Computed values

| Compound | Symmetry | Case | Method | Remark | Result |
|---|---|---|---|---|---|
| Cu2TlSe2O10 | C2/m | (001)-plane biaxial strain: +3% | LDA | - | total energy per atom referenced to zero strain 3.517 meV atom⁻¹; direction-averaged in-plane stress σip (positive for tension) 1.341 GPa |
| BaTiO3 | Amm2 | +2% biaxial strain in the (010) plane, other dimensions held | PBE | - | total energy per atom referenced to zero strain 9.046 meV atom⁻¹; direction-averaged in-plane stress σip (positive for tension) 4.939 GPa |
| HfZr2TiO8 | Pm | -2.25% biaxial strain in the (100) plane, other dimensions held | PBEsol | - | total energy per atom referenced to zero strain 16.67 meV atom⁻¹; direction-averaged in-plane stress σip (positive for tension) -10.72 GPa |
| TiTaW | Imma | ε = -3.6% along [001], all other strain components zero | SevenNet-l3i5 (machine-learned potential) | - | total energy per atom referenced to zero strain 18.17 meV atom⁻¹; stress along the uniaxial loading direction (positive for tension) -9.865 GPa |
| ReMoO6 | P21/m | shear strain of +6.75% between the [001] and [010] directions | PET-OMAD-S (machine-learned potential) | doubtful | total energy per atom referenced to zero strain 38.46 meV atom⁻¹; τ 13.58 GPa |
| BaPbTi2O6 | Amm2 | +0.75% biaxial strain in the (001) plane | PBEsol | - | total energy per atom referenced to zero strain 1.316 meV atom⁻¹; direction-averaged in-plane stress σip (positive for tension) 2.478 GPa |
| PtPdNi2Si4 | Pm | (010)-plane biaxial strain: -1% | SevenNet-0 (machine-learned potential) | - | total energy per atom referenced to zero strain 0.726 meV atom⁻¹; direction-averaged in-plane stress σip (positive for tension) -0.850 GPa |
| In2GaP3 | Imm2 | uniaxial [001] strain of -2.4% | PBEsol | - | total energy per atom referenced to zero strain 2.863 meV atom⁻¹; stress along the uniaxial loading direction (positive for tension) -1.553 GPa |